First-principles data

AlScGaN3 (P3m1) by DFT (PBE) => theoretical E_gap 1.35 eV
HgZnTe2 (R3m), +3% biaxial strain in the (0001) plane by Stillinger-Weber (force field) (remark: without LO-TO splitting) => ω_max(Γ) 258 cm^-1
Au3Mg (Pm-3m) by SCAN => formation energy per atom -0.48 eV/atom
CuAuO2 (R-3m), at 8 GPa by DFT (r2SCAN) => volume per atom 11.2 Å³/atom